DFT results

1. Σ43 (335)[1-10] symmetric tilt grain boundary in fcc Ir: r²SCAN (remark: this method missed its lab check) grain boundary energy 1.444 J/m², excess volume per area 0.22 Å